We ran DFT-r2SCAN on Al4GeO8 (C2/m, #12) and found that its highest polar longitudinal frequency is 947 cm-1.
We ran DFT-r2SCAN on NdBi2O4Cl (P4/mmm) and found that its highest polar longitudinal frequency is 529 cm-1.
We ran DFT-r2SCAN on rhombohedral LaOF (R-3m) and found that its highest polar longitudinal frequency is 531 cm-1.
We ran r2SCAN+U and HSE06 on B2MnO16S4 (P21/c, #14) and found that its highest polar longitudinal frequency is 1412 cm-1.
When BaO6PtTe (P312, #149) is calculated with DFT-r2SCAN, the highest polar longitudinal frequency is 676 cm-1.
When As2MnSr2 (Ibam, #72) is calculated with r2SCAN+rVV10 and PBEsol+U, the highest polar longitudinal frequency is 237 cm-1.
When LiBrO4·H2O (C2/c, #15) is calculated with DFT-r2SCAN, the highest polar longitudinal frequency is 3679 cm-1.
We ran DFT-r2SCAN on N2O3Ti3 (Cm, #8) and found that its highest polar longitudinal frequency is 896 cm-1.
We ran DFT-r2SCAN on Hf7TiO16 (P1) and found that its highest polar longitudinal frequency is 801 cm-1.
When CrMnO8Sb2 (Cmmm, #65) is calculated with r2SCAN+U and HSE06, the highest polar longitudinal frequency is 810 cm-1.
We ran DFT-r2SCAN on Ca5O15Ta4 (P-3c1, #165) and found that its highest polar longitudinal frequency is 881 cm-1.
When AgCu2PSe4 (I-42m, #121) is calculated with DFT-r2SCAN, the highest polar longitudinal frequency is 375 cm-1.
When IrO6Y2 (P21/c, #14) is calculated with r2SCAN and HSE06, the highest polar longitudinal frequency is 733 cm-1.
When NiO2Rb2 (I4/mmm, #139) is calculated with r2SCAN+U and HSE06, the highest polar longitudinal frequency is 893 cm-1.
When aluminum monoselenide (P-6m2, #187) is calculated with r2SCAN and r2SCAN+rVV10, the highest polar longitudinal frequency is 350 cm-1.
We ran r2SCAN+U and HSE06 on Ba3Cr2MoO9 (P63/mmc) and found that its highest polar longitudinal frequency is 724 cm-1.
We ran r2SCAN and r2SCAN+rVV10 on skippenite (Bi2Se2Te) (R-3m, #166) and found that its highest polar longitudinal frequency is 166 cm-1.
When InS2Y (R3m, #160) is calculated with r2SCAN and r2SCAN+rVV10, the highest polar longitudinal frequency is 312 cm-1.
When MoO6Sr4 (C2/c, #15) is calculated with r2SCAN+U and HSE06, the highest polar longitudinal frequency is 593 cm-1.
We ran DFT-r2SCAN on cesium dihydrogen phosphate (P21, #4) and found that its highest polar longitudinal frequency is 3044 cm-1.
When GaO9V3 (C2/c, #15) is calculated with DFT-r2SCAN, the highest polar longitudinal frequency is 1054 cm-1.
We ran DFT-r2SCAN on Ba3Te4O11 (P-1) and found that its highest polar longitudinal frequency is 790 cm-1.
We ran DFT-r2SCAN on gold(I) sulfide (Pn-3m, #224) and found that its highest polar longitudinal frequency is 399 cm-1.
When reedmergnerite (BNaO8Si3) is calculated with DFT-r2SCAN, the highest polar longitudinal frequency is 1252 cm-1.
When ordered MoTe0.5Se1.5 (P3m1, #156) is calculated with r2SCAN and r2SCAN+rVV10, the highest polar longitudinal frequency is 349 cm-1.
When H6RuSr2 (Fm-3m, #225) is calculated with DFT-r2SCAN, the highest polar longitudinal frequency is 1561 cm-1.
We ran DFT-r2SCAN on B2Bi4O9 (P21/c, #14) and found that its highest polar longitudinal frequency is 1330 cm-1.
We ran DFT-r2SCAN on F4InLi (Pbcn, #60) and found that its highest polar longitudinal frequency is 593 cm-1.
We ran r2SCAN+U and HSE06 on potassium manganese phosphate (P-1, #2) and found that its highest polar longitudinal frequency is 1124 cm-1.
When Ca3Se4Sn (P4/mmm, #123) is calculated with r2SCAN and r2SCAN+rVV10, the highest polar longitudinal frequency is 252 cm-1.
We ran r2SCAN+U and HSE06 on angelellite (As2Fe4O11) and found that its highest polar longitudinal frequency is 939 cm-1.
We ran DFT-r2SCAN on Ca5Ge2N6 (C2/c, #15) and found that its highest polar longitudinal frequency is 811 cm-1.